Computed values

Within ωB97X-D3(BJ), the transition state of the gas-phase reaction MoOF4 + HOSiH2OSiH2OH → Mo(OSiH2OSiH2OH)(OH)F4 (singlet path; path: proton relay through the neighboring OH; second reactant: a molecular model of a pair of neighbouring silanols; surface modeled: silica) is found to have a H-O distance (shorter breaking bond) of 1.08 Å, a H-O Mayer bond order (shorter breaking bond) of 0.69, a H-O distance (longer breaking bond) of 1.82 Å, a H-O Mayer bond order (longer breaking bond) of 0.07, a Mo···O separation in the nascent bond of 1.98 angstrom and a Mayer bond order of the forming Mo-O bond of 0.69. Within ωB97X-D3(BJ), the gas-phase reaction CH3C(O)OH + cyclo[NHSiH2NHSiH2] → CH3C(O)OSiH2NHSiH2NH2 (second reactant: a molecular model of a silazane ring of two Si; surface modeled: silicon nitride) is found to have a length of the reacting H–O bond in the first reactant of 0.97 angstrom and a Mayer bond order (MBO) of the reactive H–O bond in the first reactant of 0.95. the transition state of the gas-phase reaction Ru(C6H6) + Si(OH)(NH2)3 → RuH(OSi(NH2)3)(C6H6) (triplet path; second reactant: a molecular model of a silanol on nitride; surface modeled: silicon nitride) was studied in ωB97X-D3(BJ) (remark: another of the model's groups binds in the highest saddle, which may lie too low), where its r(H–O) for the bond being broken equals 1.68 angstrom, its Mayer bond order of the breaking H–O bond equals 0.14, its Ru···H separation in the nascent bond equals 1.61 angstrom, its Mayer bond order of the forming Ru-H bond equals 0.76, its Ru···O separation in the nascent bond equals 2.60 angstrom and its Mayer bond order of the forming Ru-O bond equals 0.28. the gas-phase reaction CH3C(O)OH + Si(O)(OSiH3)2 → Si(OH)(OSiH3)2(OC(O)(CH3)) (second reactant: a molecular model of a silanone, which is an Si=O; surface modeled: silica) was studied in ωB97X-D3(BJ), where its H···O separation in the product after cleavage of this bond equals 2.42 angstrom, its residual H···O Mayer bond order in the product after cleavage of that bond equals 0.00, its newly formed H–O bond distance in the product equals 0.96 angstrom, its MBO of the newly formed H–O bond in the product equals 0.91, its newly formed Si–O bond distance in the product equals 1.69 angstrom and its MBO of the newly formed Si–O bond in the product equals 1.09. Within ωB97X-D3(BJ), the reactant complex of the gas-phase reaction Si(CH3)3(OCH3) + C6H5OH → Si(CH3)3(OC6H5) + CH3OH (singlet; second reactant: a molecular model of a phenolic hydroxyl; surface modeled: an oxidised carbon mask, or a resist) is found to have a separation of the hydrogen and oxygen atoms between which the reaction forms a bond of 1.79 angstrom and a Mayer bond order for the hydrogen–oxygen bond established in the course of the reaction of 0.05. the reactant complex of the gas-phase reaction MoCp2 + SiH3OH → MoH(OSiH3)Cp2 (triplet; second reactant: a molecular model of a lone silanol, in its smallest model; surface modeled: silica) was studied in ωB97X-D3(BJ), where its length of the H–O bond that is cleaved in the reaction equals 0.97 angstrom, its bond order (Mayer) of the H–O bond broken on going from reactants to products equals 0.89, its separation of the molybdenum and hydrogen atoms between which the reaction forms a bond equals 2.69 angstrom, its Mayer bond order for the molybdenum–hydrogen bond established in the course of the reaction equals 0.05, its separation of the molybdenum and oxygen atoms between which the reaction forms a bond equals 3.63 angstrom and its Mayer bond order for the molybdenum–oxygen bond established in the course of the reaction equals 0.00. the transition state of the gas-phase reaction Ru(C2H5)Cp(CO) + Si(OH)(CH3)(OSiH3)2 → RuH(OSi(CH3)(OSiH3)2)(C2H5)Cp(CO) (singlet path; second reactant: a molecular model of a silanol beside a methyl; surface modeled: a low-k organosilicate) was studied in ωB97X-D3(BJ), where its r(H–O) for the bond being broken equals 1.42 angstrom, its Mayer bond order of the breaking H–O bond equals 0.24, its Ru···H separation in the nascent bond equals 1.60 angstrom, its Mayer bond order of the forming Ru-H bond equals 0.61, its Ru···O separation in the nascent bond equals 2.13 angstrom and its Mayer bond order of the forming Ru-O bond equals 0.39. Within ωB97X-D3(BJ), the gas-phase reaction MoO2Br2 + Si(OH)(CH3)(OSiH3)2 → MoO(OSi(CH3)(OSiH3)2)(OH)Br2 (second reactant: a molecular model of a silanol beside a methyl; surface modeled: a low-k organosilicate) (remark: the new group bends back onto the metal, which a surface may not allow) is found to have a H···O separation in the product after cleavage of this bond of 4.01 angstrom, a residual H···O Mayer bond order in the product after cleavage of that bond of 0.00, a newly formed Mo–O bond distance in the product of 1.86 angstrom, a MBO of the newly formed Mo–O bond in the product of 1.01, a newly formed H–O bond distance in the product of 0.97 angstrom and a MBO of the newly formed H–O bond in the product of 0.91. the reactant complex of the gas-phase reaction Ru(tmm)(CO)2 + C6H5OH → RuH(OC6H5)(tmm)(CO)2 (singlet; second reactant: a molecular model of a phenolic hydroxyl; surface modeled: an oxidised carbon mask, or a resist; tmm: trimethylenemethane) was studied in ωB97X-D3(BJ), where its length of the H–O bond that is cleaved in the reaction equals 0.97 angstrom, its bond order (Mayer) of the H–O bond broken on going from reactants to products equals 0.95, its separation of the ruthenium and hydrogen atoms between which the reaction forms a bond equals 4.62 angstrom, its Mayer bond order for the ruthenium–hydrogen bond established in the course of the reaction equals 0.00, its separation of the ruthenium and oxygen atoms between which the reaction forms a bond equals 3.92 angstrom and its Mayer bond order for the ruthenium–oxygen bond established in the course of the reaction equals 0.00. the transition state of the gas-phase reaction CoCp(CO) + C6H5OH → CoH(OC6H5)Cp(CO) (singlet path; second reactant: a molecular model of a phenolic hydroxyl; surface modeled: an oxidised carbon mask, or a resist) was studied in ωB97X-D3(BJ), where its r(H–O) for the bond being broken equals 1.39 angstrom, its Mayer bond order of the breaking H–O bond equals 0.27, its Co···H separation in the nascent bond equals 1.48 angstrom, its Mayer bond order of the forming Co-H bond equals 0.60, its Co···O separation in the nascent bond equals 1.93 angstrom and its Mayer bond order of the forming Co-O bond equals 0.57. the transition state of the gas-phase protolysis Ir(acac)(cod) + HCl → Ir(cod)Cl + Hacac (singlet path; Hacac: acetylacetone (enol), acac: acetylacetonate, cod: 1,5-cyclooctadiene) was studied in ωB97X-D3(BJ), where its H···O separation in the nascent bond equals 1.25 angstrom and its Mayer bond order of the forming H-O bond equals 0.34. the gas-phase reaction between MoO$_{2}$Cl$_{2}$ and CH$_{3}$OH yielding the addition product MoO(CH$_{3}$O)(OH)Cl$_{2}$ was studied in ωB97X-D3(BJ), where its H···O separation in the product after cleavage of this bond equals 4.14 angstrom, its residual H···O Mayer bond order in the product after cleavage of that bond equals 0.00, its newly formed Mo–O bond distance in the product equals 1.83 angstrom, its MBO of the newly formed Mo–O bond in the product equals 1.10, its newly formed H–O bond distance in the product equals 0.96 angstrom and its MBO of the newly formed H–O bond in the product equals 0.94. Within ωB97X-D3(BJ), the product complex of the gas-phase silylation Cu(hfac)(vtms) + SiH4 → Cu(SiH3)(vtms) + Hhfac (singlet; Hhfac: hexafluoroacetylacetone (enol), hfac: hexafluoroacetylacetonate, vtms: vinyltrimethylsilane, SiC5H12) is found to have a separation of the hydrogen and oxygen atoms between which the reaction forms a bond of 1.00 angstrom and a Mayer bond order for the hydrogen–oxygen bond established in the course of the reaction of 0.87. the transition state of the gas-phase reaction Ru(C2H5)Cp(CO) + B(OH)(OSiH3)2 → RuH(OB(OSiH3)2)(C2H5)Cp(CO) (singlet path; second reactant: a molecular model of boron's hydroxyl; surface modeled: silica) was studied in ωB97X-D3(BJ), where its r(H–O) for the bond being broken equals 1.40 angstrom, its Mayer bond order of the breaking H–O bond equals 0.25, its Ru···H separation in the nascent bond equals 1.61 angstrom, its Mayer bond order of the forming Ru-H bond equals 0.61, its Ru···O separation in the nascent bond equals 2.15 angstrom and its Mayer bond order of the forming Ru-O bond equals 0.33. Within DFT (r2SCAN), the H-O interstitial pair in aluminum [No. 225] (108-site supercell) is found to have a pair separation r(H–O) for the most stable structure identified of 2.22 angstrom. the transition state of the gas-phase silylation Ir(acac)(CO)2 + SiH2Cl2 → Ir(SiHCl2)(CO)2 + Hacac (singlet path, step 1 of 2; Hacac: acetylacetone (enol), acac: acetylacetonate) was studied in ωB97X-D3(BJ), where its separation of the hydrogen and oxygen atoms between which the reaction forms a bond equals 2.46 angstrom and its Mayer bond order for the hydrogen–oxygen bond established in the course of the reaction equals 0.00. the gas-phase reaction CH3C(O)OH + Si(NH2)4 → NH3 + Si(NH2)3(OC(O)(CH3)) (second reactant: a molecular model of an amino group; surface modeled: silicon nitride) was studied in ωB97X-D3(BJ), where its length of the reacting H–O bond in the first reactant equals 0.97 angstrom, its Mayer bond order (MBO) of the reactive H–O bond in the first reactant equals 0.95, its Si–N bond length (reacting bond, second reactant) equals 1.72 angstrom, its MBO(Si–N) for the reacting bond in the second reactant equals 1.18 and its Si Hirshfeld charge (reactant 2) equals 0.46 e. the pre-reactive complex of MoOCl$_{3}$ and H$_{2}$O in their gas-phase addition to form Mo(OH)$_{2}$Cl$_{3}$ (doublet) was studied in ωB97X-D3(BJ), where its length of the H–O bond that is cleaved in the reaction equals 0.97 angstrom, its bond order (Mayer) of the H–O bond broken on going from reactants to products equals 0.94, its separation of the molybdenum and oxygen atoms between which the reaction forms a bond equals 2.20 angstrom, its Mayer bond order for the molybdenum–oxygen bond established in the course of the reaction equals 0.36, its separation of the hydrogen and oxygen atoms between which the reaction forms a bond equals 3.57 angstrom and its Mayer bond order for the hydrogen–oxygen bond established in the course of the reaction equals 0.00.